Computed values

With LDA, we obtain for ZrSSe (P-3m1, no. 164) (remark: doubtful: it includes the strain energy of another functional's geometry) a formation energy of -1.52 eV/atom.

With LDA, we obtain for Cr2Mn2C (P4/mmm, no. 123) (remark: doubtful: it includes the strain energy of another functional's geometry) a formation energy of 0.10 eV/atom.